Simulation summary

Within r2SCAN with HSE06 band edges, a ZrSi₂/F-terminated diamond(001) stack (remark: this method failed its lab check) is found to have an n-type SBH of 0.45 eV and a p-type SBH of 4.85 eV.

a WRh₃/AlGaAs₂(001) stack was studied in DFT (r2SCAN), where its interfacial energy γ equals 0.55 J m⁻².

Within r2SCAN+rVV10, CuAu(101)/WB(110) is found to have a work of separation of 2.52 J m⁻², an adhesion work (no more than twice the surface energy of the metal) of 2.52 J m⁻², an equilibrium contact angle of 38 degrees and an interfacial distance of 1.89 Å.

Ta2AlC on CdTe(110) was studied in DFT (r2SCAN), where its interfacial energy γ equals 0.73 J m⁻².

tetragonal Ti₅Te₄(110)/triclinic HfZrO₄(001) [baddeleyite (001)] was studied in r2SCAN+rVV10 with HSE06 band edges (remark: this method failed a lab check: a barrier's change between two metals on one substrate), where its n-type SBH equals 0.88 eV and its p-type SBH equals 4.49 eV.

Within r2SCAN+rVV10 with HSE06 band edges, trigonal Nd₂O₃(0001) with a trigonal CaMg₂As₂(0001) overlayer (remark: 4f levels left out) is found to have a valence band lineup (CaMg₂As₂ measured from Nd₂O₃) of 2.92 eV and a conduction band lineup (CaMg₂As₂ measured from Nd₂O₃) of -0.51 eV.

Within r2SCAN+rVV10, orthorhombic PtSi(101) on a tetragonal InGaAs₂(112) [zincblende (110)] substrate is found to have a minimum interfacial distance of 2.39 Å and an interface dipole barrier of 0.58 eV.

Sn_In substitutional defect at the interface between TiN(001) and InP(001) (1.43×10¹⁴ atoms/cm²) was studied in hybrid DFT (HSE06) (remark: the Fermi level reaches a band edge; a coarse k-mesh; an idealized interface; the same calculation in r2SCAN failed its lab check on Si and Ge), where its electron barrier change due to interface doping, ΦBn(doped) − ΦBn(clean) equals 0.10 eV.